1. boron arsenide (BAs) (space group F-43m, #216), [11-2] shear on (111) at fixed hydrostatic p = 8 GPa, other σij relaxed, σ and ε taken with respect to the unsheared state at p: DFT (r2SCAN) strain enthalpy ΔH at shear strain γ = 42% 537.0 meV per atom, strain enthalpy ΔH at shear strain γ = 45.5% 598.9 meV per atom, strain enthalpy ΔH at shear strain γ = 49% 660.4 meV per atom, strain enthalpy ΔH at shear strain γ = 52.5% 721.3 meV per atom, strain enthalpy ΔH at shear strain γ = 56% 781.0 meV per atom
2. AlAs (space group F-43m), under a constant hydrostatic tension of 2 GPa, in tension along [111], other stresses relaxed, stress and strain counted from the hydrostatic state: DFT (r2SCAN) deformation enthalpy at 1% elongation 1.0 meV per atom, deformation enthalpy at 2.5% elongation 6.0 meV per atom, deformation enthalpy at 5% elongation 23.2 meV per atom, deformation enthalpy at 7.5% elongation 50.2 meV per atom, deformation enthalpy at 10% elongation 85.4 meV per atom, deformation enthalpy at 12.5% elongation 126.6 meV per atom
3. niobium trialuminide (NbAl3) (space group I4/mmm, #139), D022 structure, uniaxial tension along [001] at a constant hydrostatic pressure of 8 GPa, all other stress components relaxed, stress and strain measured from the hydrostatic state: DFT (r2SCAN) deformation enthalpy at 15% elongation 269.3 meV per atom, deformation enthalpy at 17.5% elongation 350.3 meV per atom
4. niobium mononitride (NbN) (space group Fm-3m, #225), [1-10] shear on (110) at fixed hydrostatic p = 4 GPa, other σij relaxed, σ and ε taken with respect to the unsheared state at p: DFT (r2SCAN) (remark: in r2SCAN the structure is unstable, or nearly so, even before it's strained) strain enthalpy ΔH at shear strain γ = 1.4% 1.9 meV per atom, strain enthalpy ΔH at shear strain γ = 3.5% 11.5 meV per atom, strain enthalpy ΔH at shear strain γ = 7% 43.4 meV per atom, strain enthalpy ΔH at shear strain γ = 10.5% 92.3 meV per atom, strain enthalpy ΔH at shear strain γ = 14% 151.9 meV per atom, strain enthalpy ΔH at shear strain γ = 17.5% 217.0 meV per atom
5. ZrN (space group Fm-3m), under a constant hydrostatic tension of 2 GPa, in tension along [111], other stresses relaxed, stress and strain counted from the hydrostatic state: DFT (r2SCAN) (remark: past the first instability in r2SCAN) deformation enthalpy at 50% elongation 2180.1 meV per atom
6. WC (space group P-6m2), WC-type structure, under a constant hydrostatic tension of 2 GPa, in tension along [2-1-10], other stresses relaxed, stress and strain counted from the hydrostatic state: DFT (r2SCAN) deformation enthalpy at 30% elongation 907.9 meV per atom